Computed values

Crystal, Space group, Method, Shear modulus [GPa], Young's modulus [GPa]
WFeN2, P6_3mc, r²SCAN, 116, 307